Task: estimate the r²SCAN result for KCmMo2O8 in I-4.
Answer: nearest neighbours (Mo–O) 1.77 Å, nearest neighbours (Cm–O) 2.47 Å and nearest neighbours (K–O) 2.64 Å

Task: estimate the r2SCAN+rVV10 result for Cs3O4Sb in Pnma.
Answer: nearest neighbours (Sb–O) 1.88 Å and nearest neighbours (Cs–O) 2.85 Å

Task: estimate the r²SCAN result for F6Fr2LaRb in Fm-3m.
Answer: nearest neighbours (La–F) 2.31 Å, nearest neighbours (Rb–F) 2.68 Å and nearest neighbours (Fr–F) 3.53 Å

Q: What does r²SCAN give for As2RhRuSr in I-4m2?
A: The nearest neighbours (Rh–As) is 2.43 Å, the nearest neighbours (Ru–As) is 2.43 Å and the nearest neighbours (Sr–As) is 3.35 Å.

Task: estimate the r²SCAN result for CMgSnY2 in P4/mmm.
Answer: nearest neighbours (Mg–C) 2.20 Å, nearest neighbours (Y–C) 2.47 Å and nearest neighbours (Y–Sn) 3.31 Å

Task: estimate the r2SCAN+rVV10 result for Cl6RbSnTl in P-31c.
Answer: nearest neighbours (Sn–Cl) 2.45 Å, nearest neighbours (Tl–Cl) 3.18 Å and nearest neighbours (Rb–Cl) 3.29 Å

Q: What does r²SCAN give for YTiIr2Ga in I-4m2?
A: The nearest neighbours (Ir–Ga) is 2.55 Å, the nearest neighbours (Ti–Ir) is 2.55 Å and the nearest neighbours (Y–Ir) is 3.10 Å.

Q: What does r²SCAN give for Ga2Ru3Zr in P-3m1?
A: The nearest neighbours (Ru–Ga) is 2.59 Å and the nearest neighbours (Zr–Ru) is 2.64 Å.

Q: What does r²SCAN give for MgPt4Si3Y2 in P-4m2?
A: The nearest neighbours (Pt–Si) is 2.33 Å, the nearest neighbours (Mg–Pt) is 2.54 Å and the nearest neighbours (Y–Pt) is 3.15 Å.

Q: What does r²SCAN give for FeIr2Ni in C2/m?
A: The nearest neighbours (Ni–Ir) is 2.58 Å and the nearest neighbours (Fe–Ir) is 2.59 Å.

Q: What does r2SCAN+rVV10 give for C16H9F4IN4O in P-1?
A: The nearest neighbours (H–O) is 1.03 Å, the nearest neighbours (C–H) is 1.08 Å, the nearest neighbours (N–N) is 1.25 Å, the nearest neighbours (C–N) is 1.33 Å, the nearest neighbours (C–O) is 1.33 Å and the nearest neighbours (C–F) is 1.34 Å.

Q: What does r²SCAN give for As4HfSc2Zr in P2/m?
A: The nearest neighbours (Hf–As) is 2.71 Å, the nearest neighbours (Sc–As) is 2.71 Å and the nearest neighbours (Zr–As) is 2.73 Å.

Q: What does r²SCAN give for CsO4SrTa in P21/m?
A: The nearest neighbours (Ta–O) is 1.83 Å, the nearest neighbours (Sr–O) is 2.46 Å and the nearest neighbours (Cs–O) is 2.92 Å.

Task: estimate the r²SCAN result for Ge3IrSc3 in Cmcm.
Answer: nearest neighbours (Ir–Ge) 2.49 Å, nearest neighbours (Ge–Ge) 2.51 Å and nearest neighbours (Sc–Ge) 2.70 Å

Q: What does r²SCAN give for CsGeIn in P4/nmm?
A: The nearest neighbours (In–Ge) is 2.87 Å and the nearest neighbours (Cs–Ge) is 3.65 Å.

Task: estimate the r²SCAN result for Ga10MnY2 in I4/mmm.
Answer: nearest neighbours (Ga–Ga) 2.40 Å, nearest neighbours (Mn–Ga) 2.54 Å and nearest neighbours (Y–Ga) 3.08 Å

Q: What does r²SCAN give for Ac2CrO8Te in P-1?
A: The nearest neighbours (Cr–O) is 1.85 Å, the nearest neighbours (Te–O) is 1.90 Å and the nearest neighbours (Ac–O) is 2.45 Å.

Q: What does r²SCAN give for Ca6Ni2Sr in Immm?
A: The nearest neighbours (Ni–Ni) is 2.30 Å, the nearest neighbours (Ca–Ni) is 2.86 Å and the nearest neighbours (Sr–Ca) is 3.55 Å.

Q: What does r²SCAN give for Fr4AmO5 in C2?
A: The nearest neighbours (Am–O) is 1.96 Å and the nearest neighbours (Fr–O) is 2.96 Å.

Q: What does r2SCAN+rVV10 give for Cl6Hg3PuSe2 in C2/m?
A: The nearest neighbours (Hg–Se) is 2.54 Å and the nearest neighbours (Pu–Cl) is 2.59 Å.

Q: What does r²SCAN give for AlFeNb in Imma?
A: The nearest neighbours (Fe–Fe) is 2.45 Å, the nearest neighbours (Fe–Al) is 2.49 Å and the nearest neighbours (Nb–Al) is 2.90 Å.

Task: estimate the r²SCAN result for As3Ir4La2Sn in P-4m2.
Answer: nearest neighbours (Ir–As) 2.41 Å, nearest neighbours (Ir–Sn) 2.61 Å and nearest neighbours (La–As) 3.23 Å

Task: estimate the r²SCAN result for Ca4MgPd3 in I4/mcm.
Answer: nearest neighbours (Mg–Pd) 2.79 Å, nearest neighbours (Pd–Pd) 2.91 Å and nearest neighbours (Ca–Pd) 3.01 Å

Q: What does r2SCAN+U give for CaCl6Na2V in R3?
A: The nearest neighbours (V–Cl) is 2.53 Å, the nearest neighbours (Ca–Cl) is 2.70 Å and the nearest neighbours (Na–Cl) is 2.72 Å.

Task: estimate the r²SCAN result for LiMgPtSn in F-43m.
Answer: nearest neighbours (Li–Mg) 2.79 Å, nearest neighbours (Li–Sn) 2.79 Å and nearest neighbours (Mg–Pt) 2.79 Å

Q: What does r²SCAN give for As2Ti in Pnnm?
A: The nearest neighbours (As–As) is 2.55 Å and the nearest neighbours (Ti–As) is 2.62 Å.

Task: estimate the r²SCAN result for Be4KO7Sb in P63mc.
Answer: nearest neighbours (Be–O) 1.65 Å, nearest neighbours (Sb–O) 1.99 Å and nearest neighbours (K–O) 2.74 Å

Task: estimate the r²SCAN result for F6GeZn in Fm-3m.
Answer: nearest neighbours (Ge–F) 1.80 Å and nearest neighbours (Zn–F) 2.01 Å

Task: estimate the r²SCAN result for CaMgSn in Pnma.
Answer: nearest neighbours (Mg–Sn) 2.91 Å and nearest neighbours (Ca–Sn) 3.26 Å

Q: What does r2SCAN+rVV10 give for Am2CuFrS4 in Cmcm?
A: The nearest neighbours (Cu–S) is 2.31 Å, the nearest neighbours (Am–S) is 2.76 Å and the nearest neighbours (Fr–S) is 3.42 Å.

Task: estimate the r²SCAN result for Al2CaF2O8Sr5 in Fmm2.
Answer: nearest neighbours (Al–O) 1.77 Å, nearest neighbours (Ca–O) 2.35 Å, nearest neighbours (Ca–F) 2.43 Å and nearest neighbours (Sr–O) 2.44 Å

Task: estimate the r²SCAN result for ZrTa2Ir2Ga2 in R-3m.
Answer: nearest neighbours (Ta–Ir) 2.60 Å, nearest neighbours (Ir–Ga) 2.62 Å and nearest neighbours (Zr–Ga) 2.90 Å